Relaxed structures from a DFT study of Te on Ge's site at the 30° Shockley partial in Ge (Fd-3m)

They can include metastable forms and reference structures, such as a clean host or a free molecule. Learned potentials proposed many of the starting structures, and made any amorphous part.

The defect in the dipole's cell (Ge575Te, charge +2), relaxed in r2SCAN:
576
Lattice="21.4749 -19.7064 0.976 20.3655 19.7064 -0.8394 0 0 16.0607" pbc="T T T"
Ge 12.517 9.417 -0.335
Ge 28.77 10.256 -0.282
Ge 17.225 6.142 -0.162
Ge 26.487 6.968 -0.187
Ge 26.471 9.417 -0.199
Ge 14.857 10.227 -0.214
Ge 14.889 12.696 -0.187
Ge 21.935 2.86 -0.052
Ge 17.278 3.685 -0.093
Ge 24.235 3.689 -0.077
Ge 24.183 6.142 -0.136
Ge 19.545 6.957 -0.134
Ge 19.527 9.415 -0.149
Ge 21.846 10.233 -0.145
Ge 21.856 12.691 -0.116
Ge 17.226 13.51 -0.125
Ge 24.17 13.513 -0.144
Ge 24.208 15.97 -0.077
Ge 17.291 15.971 -0.043
Ge 19.629 16.805 -0.024
Ge 19.741 -0.418 0.086
Ge 15.199 0.404 0.073
Ge 22.038 0.405 0.065
Ge 12.934 -0.429 0.153
Ge 12.97 -2.9 0.286
Ge 26.876 -2.875 0.28
Ge 29.326 -6.957 0.43
Ge 10.748 -6.3 0.459
Ge 31.664 -6.11 0.534
Ge 10.741 -3.894 0.458
Ge 31.676 -3.615 0.499
Ge 8.412 -7.019 0.582
Ge 6.143 -2.895 0.701
Ge 34.046 -2.845 0.883
Ge 6.205 -0.41 0.875
Ge 3.949 0.428 0.972
Ge 41.305 -0.429 1.106
Ge 39.024 0.42 1.172
Ge 4.236 2.886 1.201
Ge 6.605 3.686 1.281
Ge 34.256 -0.398 1.358
Ge 6.649 6.153 1.368
Ge 34.568 3.783 1.503
Ge 34.59 6.22 1.543
Ge 8.998 6.936 1.58
Ge 11.348 10.26 1.643
Ge 32.271 3.001 1.743
Ge 13.713 6.134 1.748
Ge 29.949 7.024 1.682
Ge 29.944 9.462 1.696
Ge 9.6 -0.654 1.791
Ge 11.435 2.809 1.753
Ge 13.754 3.669 1.832
Ge 27.66 6.165 1.809
Ge 16.041 6.955 1.829
Ge 16.033 9.417 1.808
Ge 25.313 10.229 1.819
Ge 25.315 12.679 1.844
Ge 18.455 2.861 1.939
Ge 25.404 2.869 1.932
Ge 20.767 3.681 1.944
Ge 27.692 3.713 1.881
Ge 20.711 6.137 1.884
Ge 23.022 6.957 1.873
Ge 23.002 9.411 1.859
Ge 18.361 10.233 1.855
Ge 18.381 12.694 1.886
Ge 20.706 13.515 1.902
Ge 25.528 0.414 2.039
Ge 20.759 15.973 1.976
Ge 23.081 16.806 1.956
Ge 16.285 -0.42 2.134
Ge 23.235 -0.422 2.066
Ge 30.091 -0.403 2.054
Ge 11.749 0.383 2.133
Ge 18.584 0.408 2.092
Ge 18.776 -16.814 2.193
Ge 21.098 -15.983 2.169
Ge 21.144 -13.525 2.246
Ge 21.062 -3.692 2.209
Ge 16.421 -2.875 2.224
Ge 23.373 -2.874 2.217
Ge 16.533 -12.679 2.305
Ge 23.47 -12.708 2.262
Ge 16.528 -10.23 2.331
Ge 23.481 -10.247 2.295
Ge 18.84 -9.416 2.291
Ge 25.811 -9.436 2.344
Ge 18.812 -6.963 2.278
Ge 25.794 -6.973 2.324
Ge 14.174 -6.162 2.345
Ge 21.125 -6.147 2.268
Ge 14.128 -3.708 2.291
Ge 28.077 -3.691 2.328
Ge 28.124 -6.155 2.408
Ge 9.582 -3.01 2.432
Ge 30.396 -2.832 2.414
Ge 32.239 0.642 2.368
Ge 30.494 -10.284 2.512
Ge 11.897 -9.453 2.457
Ge 11.883 -7.015 2.479
Ge 32.848 -6.96 2.578
Ge 7.255 -6.216 2.61
Ge 7.278 -3.778 2.654
Ge 35.196 -6.174 2.782
Ge 7.579 0.374 2.8
Ge 35.249 -3.707 2.871
Ge 37.615 -2.9 2.945
Ge 2.838 -0.429 2.973
Ge 0.556 0.418 3.033
Ge 37.901 -0.442 3.165
Ge 35.648 0.404 3.264
Ge 7.802 2.822 3.271
Ge 35.709 2.889 3.446
Ge 10.177 6.077 3.624
Ge 33.431 7.022 3.568
Ge 10.173 3.581 3.686
Ge 31.093 3.894 3.701
Ge 31.096 6.3 3.693
Ge 12.512 6.933 3.727
Ge 12.518 9.417 3.681
Ge 28.785 10.244 3.734
Ge 26.498 6.975 3.825
Ge 26.476 9.425 3.817
Ge 14.855 10.233 3.802
Ge 14.881 12.704 3.827
Ge 14.948 2.853 3.885
Ge 28.867 2.894 3.872
Ge 17.27 3.678 3.924
Ge 24.243 3.688 3.937
Ge 17.218 6.137 3.854
Ge 24.194 6.143 3.879
Ge 19.54 6.955 3.882
Ge 19.527 9.413 3.865
Ge 21.846 10.234 3.869
Ge 21.863 12.692 3.897
Ge 17.22 13.512 3.896
Ge 24.181 13.514 3.869
Ge 24.229 15.972 3.933
Ge 28.895 0.425 4.018
Ge 21.943 2.862 3.963
Ge 17.278 15.973 3.976
Ge 19.614 16.805 3.998
Ge 19.787 -0.415 4.091
Ge 26.634 -0.419 4.086
Ge 15.073 0.401 4.122
Ge 22.083 0.409 4.071
Ge 22.228 -16.817 4.168
Ge 17.645 -15.974 4.222
Ge 24.566 -15.987 4.193
Ge 17.592 -3.694 4.232
Ge 24.553 -3.7 4.247
Ge 19.894 -2.87 4.205
Ge 12.766 -0.455 4.231
Ge 17.678 -13.518 4.291
Ge 24.623 -13.526 4.273
Ge 19.993 -12.698 4.263
Ge 26.962 -12.717 4.341
Ge 19.996 -10.241 4.295
Ge 15.371 -9.416 4.348
Ge 22.316 -9.426 4.299
Ge 15.346 -6.967 4.341
Ge 22.291 -6.969 4.285
Ge 24.612 -6.157 4.315
Ge 17.652 -6.147 4.287
Ge 12.971 -2.902 4.308
Ge 26.867 -2.867 4.291
Ge 13.071 -10.254 4.431
Ge 26.986 -10.248 4.366
Ge 29.333 -6.955 4.441
Ge 29.326 -9.438 4.489
Ge 10.7 -6.169 4.483
Ge 31.672 -6.104 4.54
Ge 10.683 -3.707 4.49
Ge 31.689 -3.61 4.481
Ge 8.407 -7.016 4.6
Ge 6.187 -2.926 4.707
Ge 6.404 -0.46 4.822
Ge 34.079 -2.863 4.872
Ge 4.103 0.407 4.938
Ge 32.315 0.638 4.935
Ge 34.453 -0.429 5.239
Ge 41.242 -0.43 5.164
Ge 38.96 0.418 5.228
Ge 4.259 2.876 5.205
Ge 6.619 3.677 5.276
Ge 6.659 6.147 5.372
Ge 34.591 3.787 5.469
Ge 34.6 6.223 5.544
Ge 32.3 2.994 5.595
Ge 9.004 6.935 5.59
Ge 29.946 7.029 5.732
Ge 29.943 9.465 5.737
Ge 11.347 10.263 5.657
Ge 11.404 2.791 5.783
Ge 13.702 6.122 5.768
Ge 27.657 6.166 5.829
Ge 16.034 6.946 5.845
Ge 16.031 9.411 5.819
Ge 25.311 10.227 5.836
Ge 30.268 -0.373 5.931
Ge 13.737 3.65 5.853
Ge 27.695 3.712 5.869
Ge 20.713 6.138 5.896
Ge 23.024 6.957 5.884
Ge 23.001 9.41 5.873
Ge 18.36 10.227 5.869
Ge 18.386 12.688 5.896
Ge 25.309 12.675 5.866
Ge 20.711 13.513 5.913
Ge 18.459 2.863 5.951
Ge 25.406 2.869 5.953
Ge 20.768 3.683 5.957
Ge 20.768 15.972 5.983
Ge 23.091 16.807 5.962
Ge 16.321 -0.421 6.1
Ge 23.217 -0.421 6.112
Ge 18.61 0.409 6.075
Ge 25.505 0.415 6.083
Ge 18.766 -16.815 6.21
Ge 21.089 -15.982 6.191
Ge 21.06 -3.692 6.227
Ge 16.425 -2.876 6.231
Ge 23.371 -2.874 6.232
Ge 21.139 -13.523 6.263
Ge 16.539 -12.675 6.311
Ge 23.465 -12.702 6.281
Ge 16.53 -10.227 6.344
Ge 23.482 -10.241 6.31
Ge 18.842 -9.414 6.307
Ge 18.811 -6.961 6.298
Ge 25.804 -6.964 6.337
Ge 21.124 -6.147 6.285
Ge 14.134 -3.711 6.312
Ge 28.098 -3.67 6.33
Ge 11.574 0.356 6.256
Ge 11.897 -9.456 6.441
Ge 25.814 -9.429 6.361
Ge 11.887 -7.02 6.442
Ge 14.179 -6.164 6.353
Ge 28.136 -6.141 6.415
Ge 30.43 -2.809 6.399
Ge 30.495 -10.286 6.525
Ge 32.842 -6.957 6.59
Ge 7.248 -6.222 6.633
Ge 9.55 -2.999 6.582
Ge 7.255 -3.786 6.704
Ge 35.188 -6.172 6.804
Ge 35.24 -3.703 6.889
Ge 2.907 -0.426 6.931
Ge 7.393 0.412 6.925
Ge 37.598 -2.894 6.968
Ge 0.623 0.417 7.001
Ge 37.778 -0.427 7.22
Ge 9.53 -0.647 7.256
Ge 35.49 0.457 7.308
Ge 7.766 2.845 7.304
Ge 35.675 2.922 7.454
Ge 10.168 6.082 7.644
Ge 33.437 7.025 7.572
Ge 10.155 3.589 7.708
Ge 31.139 3.728 7.661
Ge 31.141 6.188 7.69
Ge 12.506 6.935 7.743
Ge 12.516 9.418 7.694
Ge 28.77 10.258 7.749
Ge 26.488 6.967 7.84
Ge 26.471 9.417 7.833
Ge 14.857 10.227 7.814
Ge 14.889 12.696 7.834
Ge 29.054 0.453 7.936
Ge 14.963 2.852 7.897
Ge 28.861 2.9 7.874
Ge 17.277 3.685 7.937
Ge 24.237 3.69 7.949
Ge 17.224 6.143 7.868
Ge 24.184 6.143 7.895
Ge 19.545 6.958 7.897
Ge 19.527 9.415 7.881
Ge 21.846 10.234 7.885
Ge 21.856 12.691 7.915
Ge 17.227 13.509 7.904
Ge 24.17 13.514 7.887
Ge 21.936 2.86 7.978
Ge 17.291 15.97 7.979
Ge 24.208 15.97 7.954
Ge 19.629 16.805 8.006
Ge 19.74 -0.418 8.118
Ge 26.75 -0.418 8.06
Ge 15.198 0.405 8.103
Ge 22.037 0.406 8.094
Ge 22.242 -16.817 8.175
Ge 17.632 -15.974 8.238
Ge 24.579 -15.989 8.198
Ge 17.583 -3.691 8.249
Ge 19.885 -2.871 8.221
Ge 12.934 -0.429 8.183
Ge 17.67 -13.516 8.305
Ge 24.63 -13.528 8.28
Ge 19.989 -12.699 8.279
Ge 19.997 -10.24 8.31
Ge 22.318 -9.424 8.314
Ge 22.297 -6.965 8.299
Ge 24.62 -6.152 8.326
Ge 17.641 -6.146 8.304
Ge 24.56 -3.693 8.258
Ge 12.97 -2.899 8.316
Ge 26.883 -2.87 8.294
Ge 26.97 -12.725 8.35
Ge 26.988 -10.253 8.378
Ge 13.054 -10.235 8.445
Ge 15.365 -9.421 8.363
Ge 15.335 -6.972 8.358
Ge 29.326 -9.44 8.502
Ge 29.328 -6.955 8.454
Ge 10.748 -6.3 8.489
Ge 10.741 -3.894 8.489
Ge 31.669 -3.608 8.486
Ge 8.411 -7.018 8.615
Ge 31.665 -6.105 8.556
Ge 6.143 -2.895 8.732
Ge 34.046 -2.871 8.895
Ge 6.205 -0.41 8.907
Ge 3.95 0.428 9.004
Ge 41.313 -0.43 9.136
Ge 39.033 0.42 9.182
Ge 4.237 2.886 9.232
Ge 34.32 -0.424 9.312
Ge 6.606 3.686 9.312
Ge 6.65 6.153 9.398
Ge 34.59 3.792 9.503
Ge 34.595 6.23 9.56
Ge 8.999 6.936 9.611
Ge 32.277 3.061 9.716
Ge 29.952 7.022 9.694
Ge 29.945 9.461 9.726
Ge 11.348 10.261 9.673
Ge 9.6 -0.653 9.823
Ge 11.434 2.809 9.783
Ge 13.713 6.134 9.778
Ge 27.662 6.165 9.836
Ge 16.032 9.418 9.837
Ge 25.312 10.229 9.849
Ge 13.754 3.669 9.863
Ge 27.695 3.711 9.882
Ge 20.71 6.137 9.914
Ge 16.041 6.955 9.859
Ge 23.022 6.957 9.903
Ge 23.002 9.411 9.889
Ge 18.36 10.233 9.886
Ge 18.381 12.694 9.916
Ge 25.315 12.679 9.875
Ge 20.705 13.515 9.933
Ge 30.063 -0.428 10.037
Ge 25.537 0.414 10.04
Ge 18.455 2.862 9.969
Ge 25.406 2.869 9.957
Ge 20.766 3.681 9.973
Ge 20.759 15.973 10.006
Ge 23.08 16.806 9.987
Ge 23.239 -0.422 10.091
Ge 18.582 0.408 10.122
Ge 32.232 0.652 10.054
Ge 18.778 -16.814 10.213
Ge 21.099 -15.982 10.199
Ge 21.062 -3.691 10.239
Ge 23.374 -2.874 10.242
Ge 16.284 -0.42 10.165
Ge 11.749 0.383 10.163
Ge 21.145 -13.524 10.274
Ge 16.539 -12.675 10.33
Ge 23.471 -12.707 10.292
Ge 23.482 -10.246 10.324
Ge 18.842 -9.415 10.32
Ge 18.813 -6.961 10.308
Ge 21.126 -6.146 10.297
Ge 14.128 -3.708 10.321
Ge 28.073 -3.691 10.347
Ge 16.42 -2.875 10.255
Ge 16.53 -10.227 10.359
Ge 25.812 -9.436 10.373
Ge 25.795 -6.972 10.352
Ge 14.174 -6.162 10.375
Ge 28.126 -6.157 10.433
Ge 30.402 -2.848 10.422
Ge 30.494 -10.284 10.541
Ge 11.898 -9.454 10.484
Ge 11.883 -7.015 10.509
Ge 9.582 -3.009 10.463
Ge 32.847 -6.958 10.6
Ge 7.255 -6.216 10.641
Ge 7.278 -3.777 10.685
Ge 35.199 -6.186 10.809
Ge 7.579 0.374 10.831
Ge 35.255 -3.72 10.883
Ge 37.618 -2.904 10.971
Ge 2.838 -0.428 11.006
Ge 0.556 0.418 11.064
Ge 37.917 -0.443 11.179
Ge 35.663 0.427 11.246
Ge 7.803 2.822 11.301
Ge 35.714 2.906 11.459
Ge 33.437 7.02 11.591
Ge 10.174 3.581 11.717
Ge 31.072 3.896 11.689
Ge 10.177 6.078 11.655
Ge 31.095 6.313 11.715
Ge 12.517 9.418 11.711
Ge 12.512 6.934 11.757
Ge 26.477 9.424 11.846
Ge 14.855 10.232 11.833
Ge 28.786 10.242 11.763
Ge 14.948 2.853 11.915
Ge 28.845 2.91 11.9
Ge 17.218 6.137 11.885
Ge 24.194 6.143 11.908
Ge 19.539 6.955 11.913
Ge 26.498 6.973 11.852
Ge 19.526 9.413 11.895
Ge 21.845 10.234 11.9
Ge 14.881 12.703 11.86
Ge 21.863 12.693 11.928
Ge 17.219 13.513 11.927
Ge 24.18 13.514 11.9
Ge 28.869 0.44 11.994
Ge 21.942 2.862 11.991
Ge 17.27 3.678 11.955
Ge 24.243 3.687 11.962
Ge 17.276 15.974 12.009
Ge 24.229 15.972 11.964
Ge 19.612 16.806 12.029
Ge 19.788 -0.415 12.119
Ge 26.609 -0.427 12.105
Ge 22.085 0.408 12.096
Ge 22.228 -16.817 12.198
Ge 17.657 -15.972 12.25
Ge 24.567 -15.986 12.224
Ge 19.893 -2.87 12.235
Ge 15.073 0.401 12.152
Ge 17.679 -13.514 12.318
Ge 24.623 -13.525 12.303
Ge 19.996 -12.698 12.292
Ge 19.995 -10.24 12.324
Ge 22.316 -9.427 12.329
Ge 22.289 -6.969 12.315
Ge 24.612 -6.16 12.343
Ge 17.651 -6.148 12.317
Ge 17.591 -3.694 12.262
Ge 24.547 -3.702 12.275
Ge 12.971 -2.902 12.338
Ge 26.863 -2.874 12.312
Ge 12.766 -0.455 12.262
Ge 26.963 -12.717 12.371
Ge 26.986 -10.247 12.396
Ge 15.372 -9.417 12.377
Ge 15.345 -6.967 12.371
Ge 13.071 -10.254 12.46
Ge 29.328 -9.439 12.519
Ge 29.332 -6.954 12.469
Ge 10.7 -6.17 12.514
Ge 10.683 -3.708 12.521
Ge 31.678 -3.612 12.502
Ge 8.407 -7.017 12.631
Ge 31.677 -6.113 12.572
Ge 6.187 -2.925 12.738
Ge 34.083 -2.919 12.903
Ge 6.403 -0.459 12.853
Te 32.301 0.612 12.945
Ge 4.103 0.407 12.969
Ge 41.232 -0.428 13.193
Ge 4.259 2.876 13.235
Ge 34.659 -0.511 13.282
Ge 38.946 0.42 13.263
Ge 6.619 3.677 13.307
Ge 6.659 6.147 13.403
Ge 34.643 3.798 13.509
Ge 34.601 6.241 13.579
Ge 9.004 6.934 13.621
Ge 32.292 3.202 13.666
Ge 11.347 10.261 13.689
Ge 11.404 2.791 13.814
Ge 13.702 6.122 13.798
Ge 29.947 7.022 13.766
Ge 29.944 9.462 13.766
Ge 13.737 3.65 13.883
Ge 27.684 3.716 13.908
Ge 20.713 6.137 13.926
Ge 27.653 6.169 13.859
Ge 16.034 6.946 13.875
Ge 23.024 6.956 13.914
Ge 16.03 9.412 13.851
Ge 23.001 9.409 13.903
Ge 18.36 10.228 13.899
Ge 25.311 10.226 13.865
Ge 18.385 12.689 13.928
Ge 25.309 12.675 13.896
Ge 20.71 13.514 13.943
Ge 30.002 -0.472 14.021
Ge 18.46 2.862 13.981
Ge 25.396 2.869 13.982
Ge 20.769 3.682 13.987
Ge 20.767 15.972 14.014
Ge 23.091 16.807 13.991
Ge 16.322 -0.421 14.129
Ge 23.212 -0.422 14.139
Ge 18.611 0.409 14.104
Ge 25.501 0.415 14.115
Ge 18.765 -16.814 14.244
Ge 21.091 -15.981 14.221
Ge 21.138 -13.523 14.295
Ge 16.548 -12.673 14.343
Ge 23.465 -12.702 14.311
Ge 23.481 -10.241 14.341
Ge 18.843 -9.415 14.338
Ge 18.81 -6.961 14.328
Ge 21.123 -6.148 14.316
Ge 14.134 -3.712 14.342
Ge 21.058 -3.692 14.257
Ge 16.425 -2.876 14.261
Ge 23.369 -2.875 14.263
Ge 11.575 0.356 14.286
Ge 16.53 -10.224 14.376
Ge 25.813 -9.431 14.392
Ge 25.798 -6.966 14.368
Ge 14.179 -6.165 14.383
Ge 28.134 -6.153 14.448
Ge 28.07 -3.68 14.364
Ge 11.898 -9.459 14.472
Ge 11.887 -7.022 14.472
Ge 30.432 -2.875 14.457
Ge 30.495 -10.286 14.556
Ge 32.842 -6.958 14.628
Ge 9.55 -2.999 14.612
Ge 7.248 -6.222 14.663
Ge 7.255 -3.786 14.734
Ge 35.189 -6.179 14.841
Ge 35.24 -3.71 14.948
Ge 37.598 -2.895 15.004
Ge 2.902 -0.425 14.96
Ge 0.616 0.418 15.032
Ge 7.394 0.413 14.955
Ge 9.53 -0.647 15.286
Ge 37.767 -0.424 15.264
Ge 7.767 2.845 15.335
Ge 35.472 0.467 15.433
Ge 35.676 2.932 15.52
Ge 33.438 7.023 15.616
Ge 10.155 3.589 15.738
Ge 10.168 6.082 15.674
Ge 31.137 6.195 15.732
Ge 31.12 3.727 15.791
Ge 12.506 6.934 15.774
Ge 14.964 2.852 15.927
Ge 28.835 2.908 15.918
Ge 26.712 -0.426 16.107
Ge 29.007 0.464 16.073
Ge 22.241 -16.817 16.207
Ge 24.579 -15.989 16.227
Ge 17.637 -15.973 16.275
Ge 17.67 -13.515 16.342
Ge 24.629 -13.528 16.312
Ge 19.989 -12.699 16.312
Ge 19.996 -10.241 16.342
Ge 22.317 -9.425 16.346
Ge 22.294 -6.967 16.33
Ge 17.64 -6.147 16.335
Ge 17.583 -3.692 16.28
Ge 24.553 -3.695 16.291
Ge 19.885 -2.872 16.252
Ge 26.969 -12.726 16.381
Ge 26.987 -10.254 16.41
Ge 15.365 -9.423 16.396
Ge 15.334 -6.972 16.389
Ge 24.617 -6.154 16.36
Ge 13.053 -10.235 16.477
Ge 29.325 -9.441 16.534
